DFT results

r2SCAN+U, by a search for non-collinear orders predicts that TcMo2O8 [C2/m] has a net moment with spins free to turn of 0.00 μB per formula unit.
r2SCAN meta-GGA gives Zn2Ru4Fe2Mo2TiSb [I4/mmm] a volume of 14.0 Å³ per atom.
HSE06+D3 predicts that GeSi2Te5 [P21/c] has a calculated least direct gap of 1.19 eV and a density of 5.41 g/cm³.
r2SCAN+U gives Mn3Zn2O8 [P4332] a calculated least direct gap of 1.84 eV.
r2SCAN meta-GGA predicts that Sn2CrHf [Cmcm] has a net moment of 0.00 μB per atom.
r2SCAN meta-GGA predicts that Bi6ZnNa [Amm2] has a calculated band gap of 0.00 eV.
r2SCAN+U predicts that Fe2Bi4O9 [Pc] has an energy of formation of -1.42 eV per atom.
r2SCAN+rVV10 gives Sc4Se5 [C2/m] a density of 4.74 g/cm³, an energy above competing phases of 26 meV/atom, a cohesive energy of 5.32 eV/atom and a states at Fermi level of 0.34 per eV per atom.
r2SCAN meta-GGA gives CoV2Hf [Cm] (remark: the magnetic order is undecided) a net moment of 0.14 μB per atom.
r2SCAN meta-GGA gives CuHfO3 [P21] an energy of formation of -2.53 eV per atom.
r2SCAN meta-GGA gives NbYO3 [Pbcn] a volume of 12.8 Å³ per atom.
r2SCAN meta-GGA predicts that Mg2BaTe3 [P-3m1] has a net moment of 0.00 μB per atom.
r2SCAN+rVV10 gives CdHgMg2Te4(010) [Pmn21] an ionization potential of 5.85 eV.
r2SCAN+rVV10 gives SnZnO [P3m1] a density of 6.64 g/cm³, an energy above competing phases of 130 meV/atom, a cohesive energy of 3.65 eV/atom and a states at Fermi level of 0.16 per eV per atom.
r2SCAN meta-GGA gives Sn3Hf [P2/m] an energy of formation of -0.15 eV per atom.
r2SCAN meta-GGA predicts that Sc2NiNa2O5 [R3m] (remark: the magnetic order is undecided) has a net moment of 0.20 μB per atom.